Computed values

Within HSE06 hybrid DFT, Sr2SiO3Cl2 in I4/m is found to have a calculated direct gap Eg^dir of 6.69 eV and a calculated Eg (with SOC) of 6.69 eV.
Ba3YB9O18 in P63/m was studied in HSE06 hybrid DFT, where its calculated direct gap Eg^dir equals 7.41 eV and its calculated Eg (with SOC) equals 7.08 eV.
trigonal CsAlMo2O8 (cesium aluminum molybdate) in P-3m1, #164 was studied in HSE06 hybrid DFT, where its calculated direct gap Eg^dir equals 5.42 eV and its calculated Eg (with SOC) equals 5.42 eV.
Within HSE06 hybrid DFT, monoclinic Rb2Ga2O(BO3)2 in P2_1/c, #14 is found to have a calculated direct gap Eg^dir of 5.62 eV and a calculated Eg (with SOC) of 5.62 eV.